DFT results

With HSE06, we obtain for triclinic As₈Mg₃Si₄Zn [P1] (remark: doubtful: it includes the strain energy of another functional's geometry) a ΔE_mix vs. Pna21 MgSiAs₂ and Pna21 ZnSiAs₂ of 5.810 meV atom⁻¹.